First-principles data

compound & symmetry & method & remark & formation energy per atom [eV per atom] & experiment \\
\hline
NaCl-type AgF & - & rVV10 & - & -1.06 & formation enthalpy -206 kJ/mol, or -1.07 eV/atom (cubic, 298 K) \\
Li$_3$NiCoMnO$_6$ & C2 & r2SCAN+D3 & - & -1.94 & - \\
BaSn5 & P6/mmm & revPBE+D3 & - & -0.35 & - \\
ThS & Fm$\bar{3}$m & PET-MAD (a learned potential that was trained on r2SCAN), at its own relaxed structure and not DFT's & - & -2.07 & formation enthalpy -418.7 kJ/mol (face-centred cubic) \\
rock salt EuTe & Fm$\bar{3}$m & AM05 & - & -1.66 & formation enthalpy -389.9 kJ/mol (rock-salt, 298 K) \\
HoIr & Pm$\bar{3}$m & optB86b-vdW & - & -0.89 & formation enthalpy -161 kJ/mol (298 K, high temperature calorimetry) \\
MgGa2S4 & C2/c & GGA-PBE & - & -0.91 & - \\
CeIr$_2$ & Fd$\bar{3}$m & B3LYP & - & -0.96 & - \\
CsCeCdSe3 & Cmcm & optB86b-vdW & - & -1.35 & - \\
Na3MoO4Cl & P4/nmm & GGA-PBE & - & -2.04 & - \\
rock-salt YS & Fm-3m & GGA-PBE & - & -2.03 & - \\
NaLuS2 & R-3m & HSE & - & -2.00 & - \\
BaSrTi2O6 & Fm-3m & HSE06+D3 & - & -3.36 & - \\
TmNi2B2C & I4/mmm, tetragonal & r2SCAN0 & - & -0.48 & - \\
LaOBr & P4/nmm & r2SCAN+D3 & - & -3.33 & - \\
Tl$_3$AsSe$_3$ & R3m & B3LYP & it relaxed far from the starting structure & -0.40 & - \\
ZnBr$_2$ & I4$_1$/acd & vdW-DF-cx & - & -0.85 & formation enthalpy -328.7 kJ/mol (298 K) \\
3R-CuFeO$_2$ & - & GGA-PBE & - & -0.90 & formation enthalpy -127.3 kcal/mol (single crystal, 298 K) \\
cubic CsPbCl3 & Pm-3m & r2SCANh & - & -1.77 & - \\
cotunnite (PbCl$_2$) & - & PET-MAD (a learned potential that was trained on r2SCAN), at its own relaxed structure and not DFT's & - & -1.41 & formation enthalpy -1.242 eV/atom (C23, 298.15 K) \\
anglesite (PbSO$_4$) & Pnma & r2SCANh & - & -1.59 & formation enthalpy -219.5 kcal/mol, or -1.5864 eV/atom (single crystal, 298 K) \\
chalcopyrite AgInTe$_2$ & - & HSE06, corrected for spin-orbit coupling & - & -0.41 & formation enthalpy -123 kJ/mol \\
higher manganese silicide Mn$_{15}$Si$_{26}$ & - & PBE+D3 & - & -0.56 & - \\
ThSi & Pnma & r2SCAN, corrected for spin-orbit coupling & - & -0.73 & formation enthalpy -128 kJ/mol (orthorhombic, 298 K) \\
beta-Ga2Se3 & Cc & r2SCAN0 & - & -0.78 & Ga2Se3 (cubic, F-43m): formation enthalpy -408.8 kJ/mol (298 K) \\
MgBr$_2$ & P$\bar{3}$m1 & revPBE+D3 & - & -1.53 & formation enthalpy -123.9 kcal/mol (298 K) \\
Fe2(SeO3)3 & P63/m & rVV10 & - & -1.00 & Fe2(SeO3)3 (phase not stated): formation enthalpy -1706.2 kJ/mol (298 K) \\
Th$_3$Si$_2$ & P4/mbm & r2SCAN+D4 & - & -0.69 & formation enthalpy -284.9 kJ/mol (tetragonal, 298 K) \\
lacunar spinel GaNb$_4$S$_8$ & - & optB88-vdW & - & -1.13 & - \\
Zn2SiO4 & R-3 & r²SCAN & - & -2.26 & formation enthalpy -1636.5 kJ/mol (willemite, 298 K) \\
Bi$_2$CdS$_4$ & C2/m & revPBE & - & -0.39 & - \\
FeB-type YNi & - & BEEF-vdW & - & -0.47 & - \\